Computed values

the Al4P3Sb (11-20) surface [R3m] (9.9-Å-thick slab) was studied in PET-OMAD-S (machine-learned potential), where its surface energy equals 0.78 J/m2.
Al2AsInSb2 [P3m1] was studied in PBE, where its volume equals 29.9 Å³/atom.